DFT results

1. PtSi (amorphous), quenched from the melt: DFT-PBEsol (remark: a learned potential made the glass) typical distance from Pt to the nearest Pt 2.79 Å, typical distance from Pt to the nearest Si 2.37 Å, typical distance from Si to the nearest Si 2.70 Å
2. Pt2Al3 (P-3m1), randomly placed Pt atoms on Al sites, 6.0 per 100 lattice sites, or 10% of the Al sites: DFT-PBEsol typical distance from Pt to the nearest Pt 2.79 Å, typical distance from Pt to the nearest Al 2.49 Å, typical distance from Al to the nearest Al 2.89 Å